When ordered Ga0.5Al0.5Sb [R3m] is calculated with DFT (PBE), the Θ_D (elastic) is 264.0 K.

When ordered Hf0.5Ti0.5Se2 [P2_1/m] is calculated with DFT (PBEsol), the Θ_D (elastic) is 253.6 K.

When ordered Zr0.5Ti0.5N [P4/mmm] is calculated with DFT (PBEsol), the Θ_D (elastic) is 775.0 K.

When ordered Cd0.25Hg0.25Zn0.5S [P3m1] is calculated with DFT (PBE), the Θ_D (elastic) is 241.5 K.

We ran DFT (PBEsol) on CSi5 [P3m1] and found that its Θ_D (elastic) is 607.9 K.

When beta-magnesium arsenide [P-3m1] is calculated with DFT (PBEsol), the Θ_D (elastic) is 327.0 K.

We ran SevenNet-l3i5 (machine-learned potential) on ordered Mg0.5Zn0.5O [R-3m] and found that its Θ_D (elastic) is 558.7 K.

We ran DFT (PBEsol) on CdMgSSe [P3m1] and found that its Θ_D (elastic) is 225.7 K.

When wurtzite CdTe [P63mc] (started as Cmc21) is calculated with DFT (PBEsol), the Θ_D (elastic) is 158.8 K. In the lab, CdTe (phase not stated) shows a Debye temperature of 158 K (low-temperature limit).

When wurtzite gallium nitride is calculated with DFT (PBE), the Θ_D (elastic) is 610.8 K. As measured, GaN (P63mc) has a Debye temperature of 600 K (298 K).

When ordered ScGa0.5Al0.5O3 [P-6m2] is calculated with DFT (PBEsol), the Θ_D (elastic) is 691.1 K.

We ran LAK on GeO8Zr3 [P-43m] and found that its Θ_D (elastic) is 599.6 K.

We ran SevenNet-0 (machine-learned potential) on Ag2Se [Cmce] and found that its Θ_D (elastic) is 121.7 K. As measured, Ag2Se (P212121) has a Debye temperature of 141 K (298 K).

When ordered In0.5Al0.5P0.75Sb0.25 [Pm] is calculated with MACE-MPA-0 (machine-learned potential), the Θ_D (elastic) is 296.3 K.

We ran DFT (PBEsol) on F6Na2Th [P-62m] and found that its Θ_D (elastic) is 287.0 K.

We ran DFT (PBEsol) on BAlNP [Pmc21] and found that its Θ_D (elastic) is 783.5 K.

We ran DFT (PBE) on zincite (zinc oxide) and found that its Θ_D (elastic) is 394.0 K. Experiment gives it a Debye temperature of 416 K (wurtzite, calorimetric, low-temperature limit).

When CNTiZr [P4/mmm] is calculated with r2SCAN meta-GGA, the Θ_D (elastic) is 816.3 K.

We ran DFT (PBEsol) on Al3As2N [I-4m2] and found that its Θ_D (elastic) is 445.6 K.

We ran DFT (PBEsol) on α-iron and found that its Θ_D (elastic) is 528.2 K. Measurements on Fe (Im-3m) find a Debye temperature of 467 K (α, bulk).

When L12 Pt3Fe [Pm-3m] is calculated with DFT (PBE) (remark: not the ground state), the Θ_D (elastic) is 287.9 K.

We ran DFT-LDA on AlBP2 [R3m] and found that its Θ_D (elastic) is 696.1 K.

We ran DFT (PBE) on BaZn [Pm-3m] and found that its Θ_D (elastic) is 181.2 K.

When hexagonal magnesium diboride is calculated with r2SCAN meta-GGA, the Θ_D (elastic) is 1076 K. In the lab, it shows a Debye temperature of 920 K (calorimetric, effective value from 300 K specific heat).